Computed values

crystal & functional & remark & result \\
\hline
individual Ge atom on the (0001) surface of Co & transition-state theory on r2SCAN+rVV10 & this method missed its lab check on barriers; the prefactor is assumed, and may be tenfold off; only a scale, as the barrier is under 3 kT & hop frequency per pathway in the easiest direction at 250 °C 8.1e+11 s⁻¹; hop frequency per pathway in the easiest direction at 400 °C 1.9e+12 s⁻¹ \\
individual Ta atom on the (10$\bar{1}$0) surface of Ru & transition-state theory on PBEsol & the same calculation in r2SCAN+rVV10 missed its lab check on barriers & hop frequency per pathway in the easiest direction at 25 °C 6.4e+07 s⁻¹; hop frequency per pathway in the easiest direction at 100 °C 5.9e+08 s⁻¹; hop frequency per pathway in the easiest direction at 250 °C 7.4e+09 s⁻¹; hop frequency per pathway in the easiest direction at 400 °C 3e+10 s⁻¹ \\
a single Zr adatom on Ti(0001) & transition-state theory on r2SCAN+rVV10 with PBEsol's prefactor & this method missed its lab check on barriers & hop frequency per pathway in the easiest direction at 25 °C 3.3e+09 s⁻¹; hop frequency per pathway in the easiest direction at 100 °C 9.7e+09 s⁻¹; hop frequency per pathway in the easiest direction at 250 °C 3.3e+10 s⁻¹ \\
single manganese adatom supported on monolayer ZrS$_{2}$ in the 1T phase & transition-state theory on PBEsol with r2SCAN+rVV10's prefactor & the same calculation in r2SCAN+rVV10 missed its lab check on barriers; a closer site of lower spin may have been missed & hop frequency per pathway in the easiest direction at 25 °C 0.0017 s⁻¹; hop frequency per pathway in the easiest direction at 100 °C 2.1 s⁻¹; hop frequency per pathway in the easiest direction at 250 °C 7000 s⁻¹; hop frequency per pathway in the easiest direction at 400 °C 630000 s⁻¹ \\
individual Zn atom on the (100) surface of Fe & transition-state theory on r2SCAN+rVV10 with RPBE's prefactor & this method missed its lab check on barriers & hop frequency per pathway in the easiest direction at 25 °C 2800 s⁻¹; hop frequency per pathway in the easiest direction at 100 °C 220000 s⁻¹; hop frequency per pathway in the easiest direction at 250 °C 3.3e+07 s⁻¹; hop frequency per pathway in the easiest direction at 400 °C 5.2e+08 s⁻¹ \\
isolated Au_ad on Pt(111) (biaxial tension, ε = 1.5%) & transition-state theory on r2SCAN+rVV10 with PBEsol's prefactor & not checked against measurements; the slab's magnetism may be an artefact & hop frequency per pathway in the easiest direction at 25 °C 1.9e+08 s⁻¹; hop frequency per pathway in the easiest direction at 100 °C 1.2e+09 s⁻¹; hop frequency per pathway in the easiest direction at 250 °C 9.2e+09 s⁻¹; hop frequency per pathway in the easiest direction at 400 °C 2.9e+10 s⁻¹ \\
individual Mn atom on the (100) surface of Ni & transition-state theory on r2SCAN+rVV10 with RPBE's prefactor & this method missed its lab check on barriers & hop frequency per pathway in the easiest direction at 25 °C 7500 s⁻¹; hop frequency per pathway in the easiest direction at 100 °C 400000 s⁻¹; hop frequency per pathway in the easiest direction at 250 °C 3.8e+07 s⁻¹; hop frequency per pathway in the easiest direction at 400 °C 4.7e+08 s⁻¹ \\
individual Hf atom on the (111) surface of Au & transition-state theory on r2SCAN+rVV10 & this method missed its lab check on barriers; the adatom is metastable, as it's lower once it enters or rearranges the surface & hop frequency per pathway in the easiest direction at 25 °C 1.1e+11 s⁻¹ \\
individual Na atom on the (100) surface of Ir & transition-state theory on PBEsol with r2SCAN+rVV10's prefactor & the same calculation in r2SCAN+rVV10 missed its lab check on barriers & hop frequency per pathway in the easiest direction at 25 °C 1.1e+10 s⁻¹; hop frequency per pathway in the easiest direction at 100 °C 3.3e+10 s⁻¹; hop frequency per pathway in the easiest direction at 250 °C 1.1e+11 s⁻¹ \\
individual Re atom on the (0001) surface of Hf & transition-state theory on r2SCAN+rVV10 with PBEsol's prefactor & this method missed its lab check on barriers; the program warned about an electronic state; the slab's magnetism may be an artefact; only a scale, as the barrier is under 3 kT & hop frequency per pathway in the easiest direction at 400 °C 1.7e+11 s⁻¹ \\
single H adatom on bare α-quartz SiO$_{2}$(0001), closed by siloxane bridges & transition-state theory on rev-vdW-DF2 & the same calculation in r2SCAN+rVV10 missed its lab check on barriers; the search for paths was incomplete; the prefactor is assumed, and may be tenfold off; only a scale, as the barrier is under 3 kT & hop frequency per pathway in the easiest direction at 25 °C 5.1e+12 s⁻¹; hop frequency per pathway in the easiest direction at 100 °C 6.7e+12 s⁻¹; hop frequency per pathway in the easiest direction at 250 °C 9.8e+12 s⁻¹; hop frequency per pathway in the easiest direction at 400 °C 1.3e+13 s⁻¹ \\
single gold adatom supported on monolayer HfS$_{2}$ in the 1T phase & transition-state theory on rev-vdW-DF2 with r2SCAN+rVV10's prefactor & the same calculation in r2SCAN+rVV10 missed its lab check on barriers; only a scale, as the barrier is under 3 kT & hop frequency per pathway in the easiest direction at 250 °C 1.9e+11 s⁻¹; hop frequency per pathway in the easiest direction at 400 °C 3.7e+11 s⁻¹ \\
individual Au atom on the (0001) surface of Os & transition-state theory on RPBE with r2SCAN+rVV10's prefactor & the same calculation in r2SCAN+rVV10 missed its lab check on barriers; only a scale, as the barrier is under 3 kT & hop frequency per pathway in the easiest direction at 250 °C 1.1e+11 s⁻¹; hop frequency per pathway in the easiest direction at 400 °C 1.8e+11 s⁻¹ \\
single Ta atom adsorbed on clean MgO(100) & transition-state theory on rev-vdW-DF2 with r2SCAN+rVV10's prefactor & the same calculation in r2SCAN+rVV10 missed its lab check on barriers; functionals disagree on its spin & hop frequency per pathway in the easiest direction at 25 °C 1.9 s⁻¹; hop frequency per pathway in the easiest direction at 100 °C 450 s⁻¹; hop frequency per pathway in the easiest direction at 250 °C 230000 s⁻¹; hop frequency per pathway in the easiest direction at 400 °C 7.4e+06 s⁻¹ \\
a single Ag adatom on Cu(111) under 3% of biaxial tension & transition-state theory on PBEsol with r2SCAN+rVV10's prefactor & not checked against measurements; only a scale, as the barrier is under 3 kT & hop frequency per pathway in the easiest direction at 25 °C 1.7e+11 s⁻¹; hop frequency per pathway in the easiest direction at 100 °C 2.5e+11 s⁻¹; hop frequency per pathway in the easiest direction at 250 °C 4.1e+11 s⁻¹; hop frequency per pathway in the easiest direction at 400 °C 5.3e+11 s⁻¹ \\
single Ge adatom on bare CoSi2(111), ending in a Si-Co-Si trilayer & transition-state theory on RPBE with r2SCAN+rVV10's prefactor & the same calculation in r2SCAN+rVV10 missed its lab check on barriers & hop frequency per pathway in the easiest direction at 25 °C 16 s⁻¹; hop frequency per pathway in the easiest direction at 100 °C 2800 s⁻¹; hop frequency per pathway in the easiest direction at 250 °C 1e+06 s⁻¹; hop frequency per pathway in the easiest direction at 400 °C 2.7e+07 s⁻¹ \\
lone Mg atom adsorbed on H-covered Ge(100)-2×1 (two H per dimer, one on each Ge atom) & transition-state theory on HSE06//r2SCAN+rVV10 with r2SCAN+rVV10's prefactor & the same calculation in r2SCAN+rVV10 missed its lab check on barriers & hop frequency per pathway in the easiest direction at 25 °C 1e+11 s⁻¹ \\
single Co adatom on Mo(110) with Pt in a quarter of its top layer & transition-state theory on PBEsol with r2SCAN+rVV10's prefactor & not checked against measurements; functionals disagree on its spin; the added element's arrangement is assumed & hop frequency per pathway in the easiest direction at 25 °C 0.10 s⁻¹; hop frequency per pathway in the easiest direction at 100 °C 59 s⁻¹; hop frequency per pathway in the easiest direction at 250 °C 84000 s⁻¹; hop frequency per pathway in the easiest direction at 400 °C 4.7e+06 s⁻¹ \\
single Na atom adsorbed on clean RuAl(110) & transition-state theory on r2SCAN+rVV10 with rev-vdW-DF2's prefactor & this method missed its lab check on barriers; the program warned about an electronic state; the slab's magnetism may be an artefact; the prefactor is assumed, and may be tenfold off; only a scale, as the barrier is under 3 kT & hop frequency per pathway in the easiest direction at 25 °C 1.1e+11 s⁻¹; hop frequency per pathway in the easiest direction at 100 °C 1.9e+11 s⁻¹; hop frequency per pathway in the easiest direction at 250 °C 3.7e+11 s⁻¹; hop frequency per pathway in the easiest direction at 400 °C 5.3e+11 s⁻¹ \\
individual Rh atom on the (0001) surface of Zr & transition-state theory on RPBE with PBEsol's prefactor & the same calculation in r2SCAN+rVV10 missed its lab check on barriers; the adatom is metastable, as it's lower once it enters or rearranges the surface; the program warned about an electronic state; the slab's magnetism may be an artefact & hop frequency per pathway in the easiest direction at 25 °C 3.4e+06 s⁻¹; hop frequency per pathway in the easiest direction at 100 °C 5.3e+07 s⁻¹; hop frequency per pathway in the easiest direction at 250 °C 1.2e+09 s⁻¹; hop frequency per pathway in the easiest direction at 400 °C 6.8e+09 s⁻¹ \\
individual Cr atom on the (111) surface of Al & transition-state theory on RPBE with r2SCAN+rVV10's prefactor & the same calculation in r2SCAN+rVV10 missed its lab check on barriers; only a scale, as the barrier is under 3 kT & hop frequency per pathway in the easiest direction at 25 °C 1.2e+12 s⁻¹; hop frequency per pathway in the easiest direction at 100 °C 1.3e+12 s⁻¹; hop frequency per pathway in the easiest direction at 250 °C 1.5e+12 s⁻¹; hop frequency per pathway in the easiest direction at 400 °C 1.7e+12 s⁻¹ \\
individual S atom on the (111) surface of Rh & transition-state theory on PBEsol & the same calculation in r2SCAN+rVV10 missed its lab check on barriers & hop frequency per pathway in the easiest direction at 25 °C 18000 s⁻¹; hop frequency per pathway in the easiest direction at 100 °C 930000 s⁻¹; hop frequency per pathway in the easiest direction at 250 °C 8.3e+07 s⁻¹; hop frequency per pathway in the easiest direction at 400 °C 1e+09 s⁻¹ \\
isolated Ni_ad on W(110) (biaxial tension, ε = 1.5%) & transition-state theory on RPBE with r2SCAN+rVV10's prefactor & not checked against measurements & hop frequency per pathway in the easiest direction at 25 °C 45000 s⁻¹; hop frequency per pathway in the easiest direction at 100 °C 1.3e+06 s⁻¹; hop frequency per pathway in the easiest direction at 250 °C 6.1e+07 s⁻¹; hop frequency per pathway in the easiest direction at 400 °C 5.2e+08 s⁻¹ \\
lone Au ad-atom on V(110) & transition-state theory on r2SCAN+rVV10 with PBEsol's prefactor & this method missed its lab check on barriers; the slab's magnetism may be an artefact & hop frequency per pathway in the easiest direction at 25 °C 4.8e+06 s⁻¹; hop frequency per pathway in the easiest direction at 100 °C 5.7e+07 s⁻¹; hop frequency per pathway in the easiest direction at 250 °C 9.4e+08 s⁻¹; hop frequency per pathway in the easiest direction at 400 °C 4.5e+09 s⁻¹ \\